Computed values

GaN, Hᵢ-Nᵢ complex, charge 0, C1 symmetry, local vibrational mode: the 2nd highest of 8, a bend or wag of H across its bond to N / HSE06 at r²SCAN's lattice / ν_harm: 1478 1/cm
the reaction HN(CH3)2* → N(CH3)2* + H* on Si-terminated tetragonal MoSi2(112) precovered with 14.5 Si per nm², 1.24 nm² cell / r²SCAN+rVV10//rev-vdW-DF2 (remark: not checked against measurements; the surface itself rearranges; the layer rearranges into a higher form than its reference, and a lower one may exist; the layer is metastable) / reaction energy E_rxn, non-interacting separate adsorbates: -0.57 eV
NH₂ on TiN(111) covered by a full layer of O at the positions the next N atoms would take, coverage 1.08 per nm², intact / r²SCAN+rVV10 (remark: an idealized termination; a bond of the surface opens) / net Bader charge of the adsorbate: -0.44 e / work function shift upon adsorption: -1.07 eV / modulus of the adsorbate's Hirshfeld-projected spin magnetic moment: 0.00 μ_B
Ru(0001) with a quarter monolayer of atomic oxygen adsorbed at hcp hollows in a (2×2) arrangement, F atom (bonded to 2 Ru of the surface) of reacted hexafluorobutadiene (split into F (on Ru) and C4F5 (on O and Ru)), coverage 0.99 per nm² / r²SCAN on r²SCAN+rVV10 geometries (remark: other products may be lower) / ground-state q_Bader(F): -0.62 e / Bader charge of F with the core hole (hole charge included): -0.03 e / increase in the adsorbate's Bader electron population with the core hole (an overestimate of the charge transfer): 0.50
bare C54-TiSi2(001), surface Ti atom (bonded to 8 Si, and to 2 C of the adsorbate; level with the adsorbate-free surface's top heavy atom) beside intact adsorbed thiophene, coverage 0.64 per nm² / r²SCAN+rVV10 (remark: the thin slab distorts; the surface is metastable, as it has a lower form) / shortest Ti-Si bond distance: 2.57 Å / Ti-Si bond length (max): 2.95 Å / shortest surface–adsorbate Ti–C distance: 2.66 Å / length of the longest titanium–carbon bond to the adsorbed species: 2.69 Å
As₂Se₃ (C2/m), Bᵢ / DFT-HSE06 (remark: a charge may not be stable; a lower state may be missing; this method missed its lab check) / E(+3/+1) - E_VBM: 0.27 eV / E_CBM - E(+3/+1): 0.76 eV / E(+1/-3) - E_VBM: 0.77 eV / E_CBM - E(+1/-3): 0.25 eV
amorphous InGaZnO_x (In/Ga/Zn molar ratio 10/1/1), Zn atom (bonded to 4 O; 2.16 Å from the defect) at an O vacancy holding one H (charge +1; as H on metal; the missing O was bonded to 2 In, 1 Ga and 1 Zn; nearest metals In at 2.1 Å, Zn at 2.2 Å, In at 2.2 Å, Ga at 2.4 Å and In at 3.6 Å) / LAK on r²SCAN geometries (remark: such values missed their lab check; a learned potential made the glass) / zinc-67 quadrupolar coupling C_Q: 33.7 MHz
OSG (SiCOH) with two methyl groups per three Si atoms (modeled as Si₂₇C₁₈O₄₅H₅₄), reaction Si-O + H2S → Si-SH + H-O of one molecule with one Si-O bond, at one 1.62 Å bond picked as typical, with the attacked Si bonded to 4 O, and the leaving O to 2 Si at an angle of 139° to the bond / PBE0-D3(BJ) on r²SCAN+rVV10 geometries (remark: the same calculation in r2SCAN+rVV10 missed its lab check on reaction energies; the glass is a bond-switching model) / energy change on reaction, starting from the free gas and the gas-free glass (negative when favoured): 0.61 eV